First-principles data

r2SCANh run on LiBi3O4Cl2 (Amm2) finished: atomic volume = 18 Å3/atom